Relaxed structures from a DFT study of the gas-phase protolysis MoF6 + PH3 → Mo(PH2)F5 + HF

They can include metastable forms and fragments. Learned potentials proposed many of the starting structures.

A free molecule (5 F, 2 H, 1 Mo and 1 P atoms, singlet), relaxed in ωB97X-D3(BJ):
9
pbc="F F F"
Mo -0.051 0.737 0.148
F -0.097 0.687 -1.697
F -1.427 1.932 0.03
F 1.32 0.031 1.154
F 1.236 2.012 -0.148
F -1.03 0.186 1.61
P -0.538 -1.585 -0.475
H -0.015 -2.225 0.673
H 0.601 -1.774 -1.294
